At the detailed balance with unit sticking on optB88-vdW//rev-vdW-DF2 level, SiHCl3 adsorbed on Mo(111) (remark: the same calculation in rev-vdW-DF2 missed its lab check on binding energies; some starts fell apart, so it may be short-lived) shows a log10 of the desorption rate constant in s⁻¹ (200 °C) of 7.9, a log10 of the desorption rate constant in s⁻¹ (300 °C) of 9.2 and a log10 of the desorption rate constant in s⁻¹ (400 °C) of 10.1.